Simulation summary

Calculations on Te2O5 [P21] with an optimally tuned hybrid (PBE-based, with a spin-orbit correction) yield a calculated E_g,dir − E_g,fund (OT hybrid functional) of 0.21 eV.

With an optimally tuned hybrid (PBE-based, with a spin-orbit correction), we obtain for ordered Mg₀.₂Zn₀.₈O [P3m1] a calculated E_g,dir − E_g,fund (OT hybrid functional) of 0.00 eV.

Calculations on O2 S1 Sc2 [P6₃/mmc] with an optimally tuned hybrid (PBE-based) yield a calculated E_g,dir − E_g,fund (OT hybrid functional) of 0.55 eV, a tuned SR EXX fraction of 31.3 % and a spread of the WF selected for tuning of 2.12 Å².

With an optimally tuned hybrid (PBE-based, with a spin-orbit correction), we obtain for Ba1 O9 Si4 [P-6c2] a calculated E_g,dir − E_g,fund (OT hybrid functional) of 0.21 eV.

Calculations on In1 Lu1 O3 [R-3] with an optimally tuned hybrid (PBE-based, with a spin-orbit correction) yield a calculated E_g,dir − E_g,fund (OT hybrid functional) of 0.12 eV.

Calculations on scheelite-type HfGeO₄ with an optimally tuned hybrid (PBE-based, with a spin-orbit correction) yield a calculated E_g,dir − E_g,fund (OT hybrid functional) of 0.15 eV.

Calculations on sulvanite-type Cu₃TaTe₄ with an optimally tuned hybrid (PBE-based, with a spin-orbit correction) yield a calculated E_g,dir − E_g,fund (OT hybrid functional) of 0.62 eV.

With an optimally tuned hybrid (PBE-based), we obtain for TmTaO4 [P2/c] (remark: 4f levels left out) a calculated E_g,dir − E_g,fund (OT hybrid functional) of 0.40 eV, a tuned SR EXX fraction of 25.5 % and a spread of the WF selected for tuning of 1.11 Å².

Calculations on Ca3PbS4 [Pmmm] with an optimally tuned hybrid (PBE-based, with a spin-orbit correction) yield a calculated E_g,dir − E_g,fund (OT hybrid functional) of 0.00 eV.

With an optimally tuned hybrid (PBE-based, with a spin-orbit correction), we obtain for Cd1 Cu2 Se2 Si1 Te2 [Fmm2] a calculated E_g,dir − E_g,fund (OT hybrid functional) of 0.00 eV.

Calculations on Na3PO4 [Pmn21] with an optimally tuned hybrid (PBE-based) yield a calculated E_g,dir − E_g,fund (OT hybrid functional) of 0.02 eV, a tuned SR EXX fraction of 43.7 % and a spread of the WF selected for tuning of 3.04 Å².

Calculations on layered perovskite RbLaNb₂O₇ [Imma] with an optimally tuned hybrid (PBE-based, with a spin-orbit correction) yield a calculated E_g,dir − E_g,fund (OT hybrid functional) of 0.04 eV.

Calculations on Ba3 O9 Sc4 [R-3m] with an optimally tuned hybrid (PBE-based, with a spin-orbit correction) yield a calculated E_g,dir − E_g,fund (OT hybrid functional) of 0.29 eV.

Calculations on otavite (CdCO₃) with an optimally tuned hybrid (PBE-based, with a spin-orbit correction) yield a calculated E_g,dir − E_g,fund (OT hybrid functional) of 0.85 eV.

With an optimally tuned hybrid (PBE-based, with a spin-orbit correction), we obtain for Cd1 Hg2 S4 Zn1 [I-42m] a calculated E_g,dir − E_g,fund (OT hybrid functional) of 0.00 eV.

Calculations on MgZnO2 [Pmc21] with an optimally tuned hybrid (PBE-based, with a spin-orbit correction) yield a calculated E_g,dir − E_g,fund (OT hybrid functional) of 0.00 eV.